* C dangling bond (backed by three Si, a C adatom over a second-layer C) near the interface of nitrided SiO2 on the polar faces of 4H-SiC, 0.5 Å into the amorphous SiO2 from interface 1, the Si face, (0001), of 4H-SiC against nitrided SiO2, total charge +1, reaction: C-H + H on an anion → bare C + H2: HISS (remark: one path at one site in one model; the bonds that change differ from those named; an end point may not be fully relaxed; the path dips below its start; the reactants have a lower arrangement; the same calculation in HSE06 missed its lab check) reaction energy (final less initial state) 0.25 eV
* N-Ga2Al dangling bond near the polar Al0.25Ga0.75N/Si3N4 interfaces, 1.0 Å into the Al0.25Ga0.75N from interface 2, the N face, (000-1), of Al0.25Ga0.75N against Si3N4, total charge +1, reaction: N-H + H on an anion → bare N + H2: r²SCAN (remark: one path at one site in one model; the bonds that change differ from those named; the end was held apart, and is no minimum; the path dips below its start; a lower spin state wasn't relaxed; not checked against measurements) reaction energy (final less initial state) 4.03 eV
* regular Si-O bond near the interface of SiO2 on the polar faces of GaN, 1.3 Å into the amorphous SiO2 from interface 1, the Ga face, (0001), of GaN against SiO2, total charge 0, reaction: Si-O + H2O → Si-OH + H-O: RPBE (remark: one path at one site in one model; an end point may not be fully relaxed; the products have a lower arrangement; not checked against measurements) reaction energy (final less initial state) 0.23 eV
* silicon dangling bond with three oxygen back bonds near the interface between SiO2 and Si(001) (model 2), 2.6 Å into the amorphous SiO2 from interface 1, total charge 0, reaction: among the atoms of Si• + HCl, a step that breaks H-Cl and Si-H and forms Si-H and Si-Cl: LC-ωPBE (remark: one path at one site in one model; the dangling bond's spin starts on another atom; not checked against measurements) reaction energy (final less initial state) 0.15 eV
* AsGaIn≡As• defect near the interface of Al2O3 on As-ended In0.5Ga0.5As(001), 1.4 Å into the In0.5Ga0.5As from interface 2, the lower As-terminated (001) face of In0.5Ga0.5As against Al2O3, total charge +1, reaction: As-H + H in a bond of the channel → bare As + H2: HSE06 (remark: one path at one site in one model; the bonds that change differ from those named; an end point may not be fully relaxed; the path dips below its end; the reactants have a lower arrangement; the products have a lower arrangement; not checked against measurements) reaction energy (final less initial state) 0.66 eV
* Si DB with Si_2O backbonding near the interface of HfO2/SiO2/Si(001), 0.6 Å into the Si from interface 1, the upper (001) face of Si against SiO2, total charge 0, reaction: Si-H + H2O → Si-OH + H2: HSE06 (remark: one path at one site in one model; the molecule starts bonded to another atom; the products have a lower arrangement; not checked against measurements) reaction energy (final less initial state) 1.85 eV
* oxygen vacancy (V_O) close to the interface between amorphous SiO2 and amorphous InGaZnO4 (model 2), 3.4 Å into the amorphous InGaZnO4 from interface 2, total charge +2, reaction: H in the O vacancy + H on a nearby anion → the vacancy + H2: HSE06 (remark: one path at one site in one model; the end is hardly a minimum; the products have a lower arrangement; not checked against measurements) reaction energy (final less initial state) 1.74 eV
* a regular Hf-O bond near the interface of amorphous HfO2 on amorphous SiO2, 2.1 Å into the amorphous HfO2 from interface 1, total charge 0, reaction: among the atoms of Hf-O + NH3, a step that breaks Hf-O, Hf-O, Hf-O, Hf-O, Hf-O, Hf-O, Hf-O and N-H and forms Hf-O, Hf-N, Hf-O and O-H: RPBE (remark: one path at one site in one model; an end point may not be fully relaxed; not checked against measurements) reaction energy (final less initial state) 2.53 eV
* near-interface Si dangling bond backed by three Si, Al2O3 on Si(001), 0.9 Å into the Si from interface 1, the upper (001) face of Si against Al2O3, total charge 0, reaction: Si• + HF → Si-F + H: HSE06 (remark: one path at one site in one model; the start was held apart, and is no minimum; the released atom ends up bonded, not free; the path dips below its start; not checked against measurements) reaction energy (final less initial state) 0.14 eV
* V_N near the Si3N4/GaN interface on the polar faces of GaN, 3.9 Å into the GaN from interface 1, the Ga face, (0001), of GaN against Si3N4, total charge +2, reaction: H in the N vacancy → the vacancy + H on a nearby anion: HISS (remark: one path at one site in one model; the products have a lower arrangement; not checked against measurements) reaction energy (final less initial state) 1.30 eV
* non-defect Al-O bond near the interface of a-In3GaZn2O8 covered by a-Al2O3, 0.0 Å into the amorphous Al2O3 from interface 1, total charge 0, reaction: among the atoms of Al-O + HF, a step that breaks Zn-O, Zn-O, O-H, O-Al and Al-O and forms Ga-O, Zn-O, Zn-O, Zn-O, O-H and Al-O: HISS (remark: one path at one site in one model; may include a change elsewhere in the stack; not checked against measurements) reaction energy (final less initial state) -0.20 eV
* non-defect Al-O bond near the interface of a-InGaZnO4 covered by a-Al2O3, 0.8 Å into the amorphous Al2O3 from interface 2, total charge 0, reaction: Al-O + H2 → Al-H + H-O: r²SCAN (remark: one path at one site in one model; not checked against measurements) reaction energy (final less initial state) 0.56 eV
* vacant O site near the boundary between non-crystalline HfO2 and non-crystalline InGaZn4O7, 1.8 Å into the amorphous InGaZn4O7 from interface 1, total charge +1, reaction: H in the O vacancy → the vacancy + H on a nearby anion: HSE06 (remark: one path at one site in one model; the products have a lower arrangement; not checked against measurements) reaction energy (final less initial state) 0.30 eV
* vacant O site near the boundary between non-crystalline Al2O3 and non-crystalline InGaZn4O7, 5.2 Å into the amorphous Al2O3 from interface 1, total charge +1, reaction: H in the O vacancy → the vacancy + H on a nearby anion: r²SCAN (remark: one path at one site in one model; the products have a lower arrangement; not checked against measurements) reaction energy (final less initial state) 2.71 eV
* SiO2/Si0.75Ge0.25(110) strained to Si, Si dangling bond (backed by three Si, a centre of the Pb family) near the interface, 0.9 Å into the Si0.75Ge0.25 from interface 1, total charge 0, reaction: Si• + H2 → Si-H + H: HSE06 (remark: one path at one site in one model; the released atom ends up bonded, not free; the reactants have a lower arrangement; the products have a lower arrangement; this method missed its lab check) reaction energy (final less initial state) 0.15 eV
* N DB with three Ga back bonds near the Al2O3/(0001) Al0.25Ga0.75N interface, 1.0 Å into the Al0.25Ga0.75N from interface 2, the N face, (000-1), of Al0.25Ga0.75N against Al2O3, total charge 0, reaction: N• + H2 → N-H + H: HISS (remark: one path at one site in one model; not checked against measurements) reaction energy (final less initial state) -0.50 eV